Calculated properties

amorphous In<sub>2</sub>O<sub>3</sub>, In atom (bonded to 6 O; to 5 O without the defect; 3.86 Å from the defect) at interstitial H (charge -1; as a hydroxyl; nearest metals In at 2.4 Å, In at 2.5 Å, In at 2.6 Å, In at 2.8 Å and In at 3.1 Å)
functional: r2SCAN
remark: such values missed their lab check, which had only other elements; a learned potential made the glass; the structure isn't a minimum in HSE06; metals trap two of the electrons, and in HSE06 such forms are almost never as stable as charge +1; includes a lasting rearrangement of the glass; the sign means little, as η is near 1
QCC C_Q for In-115: 174 MHz
η<sub>Q</sub>: 0.96

amorphous In-Ga-Zn oxide (In:Ga:Zn = 3:1:1), In atom (bonded to 5 O; 3.76 Å from the defect) at interstitial H (charge -1; as a hydroxyl; nearest metals In at 2.7 Å, In at 2.7 Å, In at 2.9 Å, In at 3.0 Å and Ga at 3.0 Å)
functional: LAK on r2SCAN geometries
remark: such values missed their lab check, which had only other elements; a learned potential made the glass; metals trap two of the electrons, and in HSE06 such forms are almost never as stable as charge +1
QCC C_Q for In-115: -79 MHz

amorphous InGaZnO4 (cooled at 3 K/ps), In atom (bonded to 6 O at 2.12 to 2.24 Å), defect-free, quenched sample 4
functional: r2SCAN
remark: such values missed their lab check, which had only other elements; a learned potential made the glass
QCC C_Q for In-115: 103 MHz
η<sub>Q</sub>: 0.74

amorphous phase of In-Ga-Zn-O with 10:1:1 cation stoichiometry, In atom (bonded to 5 O at 2.05 to 2.17 Å), pristine, quenched model 3
functional: HSE06 on r2SCAN geometries
remark: such values missed their lab check, which had only other elements; a learned potential made the glass
QCC C_Q for In-115: 298 MHz